adsorbed magnesium cluster of 4 atoms on clean GaN(10-10), lowest form found, unreacted with the surface | DFT (PBEsol) (remark: the same calculation in r2SCAN+rVV10 missed its lab check; the intact adatom is only metastable) | binding energy per atom against isolated adatoms (positive if bound): 0.07 eV
Au_2/ML-MoSe2 (ML = monolayer), lowest form found, unreacted with the surface | HSE06+D3(BJ)//r2SCAN+rVV10 (remark: the same calculation in r2SCAN+rVV10 missed its lab check) | binding energy per atom against isolated adatoms (positive if bound): 0.82 eV | energy to detach one atom as an isolated adatom: 1.63 eV | binding energy per atom against free atoms (positive if bound): 1.84 eV
a 6-atom Pd cluster on bare RuO2(110), lowest form found, unreacted with the surface | RPBE (remark: the same calculation in r2SCAN+rVV10 missed its lab check; the slab's magnetism may be an artefact) | binding energy per atom against isolated adatoms (positive if bound): 0.63 eV | energy to detach one atom as an isolated adatom: 0.45 eV | binding energy per atom against free atoms (positive if bound): 2.25 eV | energy to split into adsorbed clusters of 4 and 2 atoms: 1.29 eV | energy to split into adsorbed clusters of 3 and 3 atoms: 1.74 eV
Ti ad-cluster of 2 atoms on Ag(111), lowest form found, unreacted with the surface | r2SCAN+rVV10 (remark: this method missed its lab check) | binding energy per atom against isolated adatoms (positive if bound): 0.34 eV | energy to detach one atom as an isolated adatom: 0.68 eV | energy per atom relative to the bulk metal: 1.99 eV | binding energy per atom against free atoms (positive if bound): 2.89 eV
a 6-atom Nb cluster on bare TiN(111), ending in Ti, lowest form found, unreacted with the surface | RPBE (remark: the same calculation in r2SCAN+rVV10 missed its lab check; a larger cell may hold a lower, longer shape; the program warned about an electronic state; the slab's magnetism may be an artefact) | binding energy per atom against isolated adatoms (positive if bound): 0.81 eV | energy to detach one atom as an isolated adatom: 1.04 eV
a 5-atom Al cluster on bare rutile TiO2(110), lowest form found, unreacted with the surface | r2SCAN+rVV10 (remark: this method missed its lab check; an atom lies within the surface; the lowest form lies wholly beneath the top layer; the intact adatom is only metastable; depends on the slab's thickness) | binding energy per atom against isolated adatoms (positive if bound): -0.43 eV | energy to detach one atom as an isolated adatom: -0.72 eV
supported Mn_3 cluster on 1L SnS2 (1T polytype), lowest form found, including any reaction with the surface | rev-vdW-DF2 (remark: the same calculation in r2SCAN+rVV10 missed its lab check; it reacts with the surface, and a lower structure may well be missing) | binding energy per atom against isolated adatoms (positive if bound): 0.30 eV | binding energy per atom against free atoms (positive if bound): 3.84 eV
2-atom Rh cluster on the β-Si3N4(10-10) surface with NH2 and NH groups at 4.5 and 4.5 per nm², respectively, lowest form found, unreacted with the surface | r2SCAN+rVV10 (remark: this method missed its lab check; an atom lies within the surface; may include a change of the surface itself) | binding energy per atom against isolated adatoms (positive if bound): 0.42 eV | energy to detach one atom as an isolated adatom: 0.84 eV
molybdenum 3-mer on clean hexagonal La2O3(0001), lowest form found, unreacted with the surface | rev-vdW-DF2 (remark: the same calculation in r2SCAN+rVV10 missed its lab check) | binding energy per atom against isolated adatoms (positive if bound): 2.61 eV | energy to detach one atom as an isolated adatom: 3.41 eV | energy per atom relative to the bulk metal: 2.98 eV | binding energy per atom against free atoms (positive if bound): 3.78 eV
adsorbed niobium cluster of 4 atoms on clean TaC(100), lowest form found, unreacted with the surface | RPBE (remark: the same calculation in r2SCAN+rVV10 missed its lab check) | binding energy per atom against isolated adatoms (positive if bound): 1.51 eV | energy to detach one atom as an isolated adatom: 2.86 eV | energy per atom relative to the bulk metal: 0.91 eV | binding energy per atom against free atoms (positive if bound): 5.47 eV | energy to split into adsorbed clusters of 2 and 2 atoms: 2.06 eV
a 3-atom Ir cluster on Si(100)-(2×1), with one H on each dimer atom, lowest form found, including any reaction with the surface | DFT (PBEsol) (remark: the same calculation in r2SCAN+rVV10 missed its lab check; an atom lies within the surface; may include a change of the surface itself; it reacts with the surface, and a lower structure may well be missing) | binding energy per atom against isolated adatoms (positive if bound): 0.71 eV
Sn 6-mer on monolayer hexagonal BN, lowest form found, unreacted with the surface | rev-vdW-DF2 (remark: the same calculation in r2SCAN+rVV10 missed its lab check) | binding energy per atom against isolated adatoms (positive if bound): 2.23 eV | energy to detach one atom as an isolated adatom: 3.05 eV | energy to split into adsorbed clusters of 4 and 2 atoms: 3.58 eV | energy to split into adsorbed clusters of 3 and 3 atoms: 4.25 eV